Computed values

At the DD-r²SCAN + one-dimensional multiphonon theory with HSE06 coupling level, sulfur incorporated on the oxygen sublattice (S_O) in monoclinic ZrO2 in P21/c (at the O site with 3 Zr neighbors (average distance 2.09 Å), spin moment 0 μB in the +2 charge state and 1 μB in the +1 charge state) (remark: it has rearranged away from the named sites; a lower electronic state was found; one charge is never the lowest (negative U); the carrier changes its orbital on the way; the host also self-traps holes; depends on where the coupling is taken; such values missed their lab check badly, and real capture can be far faster) shows a hole trapping cross-section at 300 K, direct multiphonon mechanism, trap charge +1 before capture of 3.7e-18 cm².
According to DD-r²SCAN + one-dimensional multiphonon theory with HSE06 coupling, interstitial Si in 4H-SiC in P63mc (net spin 0 μB at charge +4 and 1 μB at charge +3, in a metastable form at charge +3) (remark: one charge is never the lowest (negative U); an unsure charge correction; from an extrapolated curve; other routes probably dominate; such values missed their lab check badly, and real capture can be far faster) has an electron capture cross-section σ_n at 300 K via direct multiphonon emission, defect charge q = +4 before capture of 8.3e-20 cm².